Relaxed structures from a DFT study of the step O-H* + SiMe3(NMe2) → O-SiMe3* + HNMe2 on Si(111), with one OH on each top Si atom

They can include metastable forms, forms that only their symmetry keeps from distorting, and reference structures, such as a clean host or a free molecule. Many lattices were held, and may come from another functional. Learned potentials proposed many of the starting structures, and made any amorphous part.

A slab (3 C, 26 H, 9 O and 55 Si atoms), relaxed in r2SCAN+rVV10 with the first 27 atoms held:
93
Lattice="11.531 0 0 -5.7655 9.9861 0 0 0 24" pbc="T T F"
H 1.922 1.11 4.75
H 5.765 1.11 4.75
H 9.609 1.11 4.75
H 0 4.439 4.75
H 3.843 4.439 4.75
H 7.687 4.439 4.75
H -1.922 7.767 4.75
H 1.922 7.767 4.75
H 5.765 7.767 4.75
Si 1.922 1.11 6.245
Si 5.765 1.11 6.245
Si 9.609 1.11 6.245
Si 0 4.438 6.245
Si 3.844 4.438 6.245
Si 7.687 4.438 6.245
Si -1.922 7.767 6.245
Si 1.922 7.767 6.245
Si 5.766 7.767 6.245
Si 0 0 7.03
Si 3.844 0 7.03
Si 7.687 0 7.03
Si -1.922 3.329 7.03
Si 1.922 3.329 7.03
Si 5.766 3.329 7.03
Si -3.844 6.657 7.03
Si 0 6.657 7.03
Si 3.844 6.657 7.03
Si 11.529 0.001 9.388
Si -1.915 3.333 9.375
Si 1.922 3.324 9.371
Si 5.769 3.334 9.368
Si -0.011 6.659 9.374
Si 3.85 6.664 9.381
Si 7.681 6.664 9.385
Si -1.925 9.984 9.378
Si 1.932 9.973 9.377
Si 3.854 2.221 10.141
Si 7.691 2.212 10.121
Si 1.92 5.548 10.122
Si 0.002 2.222 10.172
Si -1.931 5.55 10.17
Si 5.764 5.545 10.176
Si -3.847 8.882 10.185
Si 0 8.878 10.156
Si 3.852 8.874 10.206
Si 0.008 2.202 12.53
Si 3.869 2.202 12.483
Si 7.697 2.18 12.453
Si -1.945 5.524 12.527
Si 1.905 5.521 12.456
Si 5.753 5.528 12.535
Si -3.849 8.87 12.549
Si -0.005 8.852 12.507
Si 3.854 8.849 12.582
Si 1.955 1.115 13.29
Si 5.789 1.083 13.268
Si 9.606 1.101 13.297
Si -0.007 4.425 13.281
Si 3.807 4.411 13.266
Si 7.667 4.368 13.269
Si -1.924 7.742 13.294
Si 1.906 7.712 13.273
Si 5.787 7.731 13.36
O 5.831 0.998 14.936
O 7.651 4.123 14.927
O 3.688 4.313 14.939
O 1.85 7.49 14.934
O 2.045 1.116 14.956
O 9.544 1.097 14.965
O 0.026 4.382 14.952
O -1.89 7.644 14.964
O 5.856 7.637 14.99
H 2.29 1.967 15.339
H 3.223 5.055 15.343
H 6.096 1.814 15.378
H 9.527 1.973 15.371
H -0.062 5.246 15.374
H -1.893 8.497 15.415
H 7.461 4.897 15.47
H 1.847 8.299 15.46
Si 5.798 7.69 16.635
H 3.891 9.257 16.638
H 5.466 5.211 16.692
H -4.344 9.735 16.775
H 3.353 7.597 16.982
H -3.393 8.282 17.127
C 4.138 8.334 17.171
H 7.09 5.654 17.276
C 6.034 5.947 17.27
C -4.363 8.765 17.278
H 4.14 8.552 18.244
H 5.697 5.877 18.31
H -4.483 8.933 18.352

A slab (3 C, 26 H, 9 O and 55 Si atoms), relaxed in rev-vdW-DF2 with the first 27 atoms held:
93
Lattice="11.531 0 0 -5.7655 9.9861 0 0 0 24" pbc="T T F"
H 1.922 1.11 4.75
H 5.765 1.11 4.75
H 9.609 1.11 4.75
H 0 4.439 4.75
H 3.843 4.439 4.75
H 7.687 4.439 4.75
H -1.922 7.767 4.75
H 1.922 7.767 4.75
H 5.765 7.767 4.75
Si 1.922 1.11 6.245
Si 5.765 1.11 6.245
Si 9.609 1.11 6.245
Si 0 4.438 6.245
Si 3.844 4.438 6.245
Si 7.687 4.438 6.245
Si -1.922 7.767 6.245
Si 1.922 7.767 6.245
Si 5.766 7.767 6.245
Si 0 0 7.03
Si 3.844 0 7.03
Si 7.687 0 7.03
Si -1.922 3.329 7.03
Si 1.922 3.329 7.03
Si 5.766 3.329 7.03
Si -3.844 6.657 7.03
Si 0 6.657 7.03
Si 3.844 6.657 7.03
Si -0.001 0.001 9.399
Si -1.914 3.334 9.383
Si 1.923 3.322 9.379
Si 5.77 3.336 9.377
Si -0.012 6.658 9.382
Si 3.853 6.664 9.391
Si 7.679 6.666 9.396
Si -1.927 9.983 9.387
Si 1.934 9.969 9.385
Si 7.693 2.21 10.131
Si 1.92 5.548 10.135
Si 0.003 2.222 10.192
Si 3.855 2.22 10.158
Si -1.934 5.55 10.187
Si 5.765 5.544 10.202
Si -3.847 8.883 10.215
Si 0 8.877 10.171
Si 3.854 8.873 10.23
Si 3.872 2.198 12.509
Si 7.701 2.172 12.469
Si 1.903 5.515 12.476
Si -0.003 8.846 12.529
Si 0.009 2.2 12.559
Si -1.949 5.519 12.553
Si 5.752 5.526 12.575
Si 3.856 8.845 12.618
Si -3.847 8.87 12.594
Si 1.958 1.12 13.33
Si 5.794 1.077 13.296
Si 9.608 1.099 13.333
Si -0.01 4.425 13.312
Si 3.802 4.406 13.299
Si 7.666 4.356 13.3
Si -1.918 7.735 13.33
Si 1.906 7.705 13.301
Si 5.788 7.729 13.408
O 5.846 0.983 14.98
O 2.053 1.139 15.011
O 9.538 1.1 15.017
O 7.661 4.066 14.97
O 3.664 4.295 14.988
O 0.018 4.388 15
O 1.836 7.462 14.977
O -1.858 7.612 15.015
O 5.856 7.631 15.051
H 6.137 1.802 15.423
H 2.323 2.001 15.382
H 9.494 1.988 15.419
H 3.169 5.035 15.388
H -0.077 5.266 15.417
H 7.486 4.835 15.543
H 1.815 8.276 15.513
H -1.824 8.468 15.481
Si 5.798 7.696 16.711
H 3.884 9.28 16.711
H 5.454 5.206 16.777
H -4.361 9.771 16.855
H 3.334 7.606 17.056
H -3.378 8.315 17.178
C 4.127 8.347 17.248
H 7.109 5.652 17.324
C 6.043 5.943 17.349
C -4.359 8.788 17.351
H 4.133 8.564 18.33
H 5.731 5.872 18.405
H -4.47 8.94 18.439

A slab (3 C, 26 H, 9 O and 55 Si atoms), relaxed in PBEsol with the first 27 atoms held:
93
Lattice="11.531 0 0 -5.7655 9.9861 0 0 0 24" pbc="T T F"
H 1.922 1.11 4.75
H 5.765 1.11 4.75
H 9.609 1.11 4.75
H 0 4.439 4.75
H 3.843 4.439 4.75
H 7.687 4.439 4.75
H -1.922 7.767 4.75
H 1.922 7.767 4.75
H 5.765 7.767 4.75
Si 1.922 1.11 6.245
Si 5.765 1.11 6.245
Si 9.609 1.11 6.245
Si 0 4.438 6.245
Si 3.844 4.438 6.245
Si 7.687 4.438 6.245
Si -1.922 7.767 6.245
Si 1.922 7.767 6.245
Si 5.766 7.767 6.245
Si 0 0 7.03
Si 3.844 0 7.03
Si 7.687 0 7.03
Si -1.922 3.329 7.03
Si 1.922 3.329 7.03
Si 5.766 3.329 7.03
Si -3.844 6.657 7.03
Si 0 6.657 7.03
Si 3.844 6.657 7.03
Si 0.001 0.003 9.39
Si -1.911 3.335 9.373
Si 1.92 3.323 9.37
Si 5.768 3.337 9.366
Si -0.019 6.66 9.376
Si 3.851 6.665 9.38
Si 7.677 6.666 9.387
Si -1.925 9.982 9.378
Si 1.933 9.967 9.374
Si 3.854 2.221 10.133
Si 7.694 2.211 10.099
Si 1.916 5.55 10.111
Si 0.002 2.223 10.18
Si -1.94 5.548 10.177
Si 5.762 5.545 10.181
Si -3.845 8.883 10.196
Si 0.002 8.878 10.161
Si 3.855 8.874 10.205
Si 7.701 2.165 12.425
Si 1.891 5.508 12.444
Si 0.009 2.194 12.542
Si 3.876 2.193 12.473
Si -1.968 5.508 12.538
Si 5.738 5.523 12.545
Si -0.001 8.84 12.516
Si 3.856 8.838 12.579
Si -3.844 8.867 12.564
Si 1.966 1.118 13.298
Si 5.8 1.08 13.261
Si 9.602 1.09 13.293
Si 7.639 4.34 13.272
Si -0.021 4.423 13.283
Si 3.788 4.399 13.262
Si -1.918 7.727 13.3
Si 1.914 7.696 13.271
Si 5.789 7.728 13.369
O 5.875 1.059 14.937
O 7.586 4.03 14.931
O 3.636 4.299 14.943
O 1.877 7.461 14.941
O 9.516 1.088 14.969
O 2.079 1.155 14.971
O 0.012 4.418 14.963
O -1.853 7.614 14.978
O 5.851 7.642 15.005
H 6.259 1.876 15.31
H 2.417 2.007 15.31
H 3.091 5.021 15.31
H 9.467 1.979 15.363
H -0.138 5.301 15.352
H -1.83 8.477 15.433
H 7.293 4.767 15.502
H 1.943 8.277 15.47
H 5.417 5.24 16.713
Si 5.818 7.713 16.661
H 3.95 9.334 16.662
H -4.261 9.729 16.715
H 3.361 7.669 17.004
H -3.351 8.25 17.147
H 7.103 5.649 17.222
C 4.168 8.395 17.202
C 6.041 5.956 17.278
C -4.312 8.777 17.271
H 5.758 5.872 18.342
H 4.171 8.612 18.284
H -4.435 9.002 18.344
